First-principles data

r²SCAN predicts that Ir2BaO6 (space group P-31m) has an Ir spin moment magnitude (with SOC) of 0.00 μ_B.